Simulation summary

At the r2SCAN level, an isolated Al adatom on C15-structured Al₂Lu(100) with Lu termination (ideal cut, lowest-energy termination) (remark: not checked against measurements; uses lower magnetic states in which it wasn't relaxed; this ideal face wouldn't be stable in equilibrium) shows a Vineyard attempt frequency (along the faster of two perpendicular surface axes) of 34 THz and a magnitude of the saddle's imaginary frequency (along the faster of two perpendicular surface axes) of 3.2 THz.